Simulation summary

## La3Y2LuSb3As3 [Cm]
DFT-HSE06 results
computed Eg: 0.00 eV